compound, system, theory, remark, result
"hydroxylated monoclinic HfO2(-111) (2.3 terminal OH nm⁻², 2.3 bridging OH nm⁻²)", "etch step *Hf + *OH + HI(g) → *Hf-I + H2O(g) (HI turning OH into H2O), A = 1.31 nm² per surface cell", r²SCAN+rVV10, not checked against measurements, "binding energy of the reactant on the surface before reaction (negative if bound) -0.56 eV; E_rxn, isolated reactants to isolated products -0.43 eV; reaction energy from the separated reactants to the separated products, at the best site found -0.49 eV; reaction energy from the separated reactants to the adsorbed products, before desorption -1.68 eV; desorption energy of the volatile product 1.25 eV"
Si0.5Ge0.5(100)(2×1) with one H per dimer atom, "etch step H2O2(g) → H2O (near the surface, with no covalent bond to it) + O (on the site's own Ge and its neighbour Si), with the surface's Ge-Si (the named bond) parted (the first reaction of H2O2 near the Ge-Si dimer bond of (*Si)2(*SiH)GeH), starting geometry around one Si atom: Si-H bond of 1.49 Å, Si-Ge bonds of 2.38, 2.39 and 2.44 Å, in a cell of 1.22 nm²", RPBE//r²SCAN+rVV10, not checked against measurements; one random arrangement of the alloy, binding energy of the reactant on the surface before reaction (negative if bound) 0.09 eV; reaction energy from the separated reactants to the product -3.91 eV
α-cristobalite SiO2(101) with 4.9 single silanols per nm², "etch step (*O)2SiF2 + H2O(g) → (*O)SiF2(OH) + *OH (H2O breaking the Si-O back bond; once the site has reacted with 1 HF), 1.63 nm² cell", rev-vdW-DF2//r²SCAN+rVV10, not checked against measurements, "binding energy of the reactant on the surface before reaction (negative if bound) -0.66 eV; reaction energy from the separated reactants to the product -0.14 eV; product energy relative to the isolated reactants, at the most favourable site found -0.26 eV"
otherwise H-covered Si(110), "reaction Si2H6(g) → Si2H5* + H* (dissociative adsorption) at two bonded surface atoms (bare Si and bare Si), 1.25 nm² cell", HSE06-D3(BJ)//r²SCAN+rVV10 with a ωB97M-V cluster correction, not checked against measurements, "pre-reaction adsorption energy, negative when bound -0.57 eV; reaction energy relative to the separated reactants -2.46 eV"
"a-Si3N4 (4.3 F nm⁻², 4.3 NH nm⁻²)", "etch step (*N)3SiF + CHF3(g) → (*N)2SiF2 + *N(CHF2) (CHF3 breaking the Si-N back bond), central Si with r(Si–F) = 1.58 Å and r(Si–N) = 1.73, 1.77, 1.80 Å before reaction, scissile bond 1.73 Å, A_cell = 1.16 nm²", RPBE//r²SCAN+rVV10, "not checked against measurements; one patch of a glass that a learned potential made; one site of one small amorphous model; the surface is metastable, as it has a lower form", initial-state adsorption energy E_ad (negative for binding) 0.10 eV; relative energy of the product at the best site found (separated reactants as zero) 0.11 eV
hydroxylated wurtzite ZnO(0001) with 5.6×10¹⁴ cm⁻² bridging OH groups, "reaction O-H* + MoO2Cl2 → O-MoO2Cl* + HCl (first ligand exchange), lateral cell area of 1.08 nm²", HSE06-D3(BJ)//r²SCAN+rVV10, not checked against measurements; a more strongly bound state lies off this path; other bonds change too; the polar slab has an unscreened field, "pre-reaction adsorption energy, negative when bound -3.39 eV"